First-principles data

Formula & Symmetry & Method & Magnetic moment per atom [Bohr magnetons per atom] \\
\hline
Sn(OH)Br & Pnma, No. 62 & r²SCAN+rVV10 & 0.00 \\
Mg$_{6}$Ni$_{3}$Fe$_{2}$O$_{12}$ (magnesium nickel iron oxide) & C2/m, No. 12 & r²SCAN+U & 0.00 \\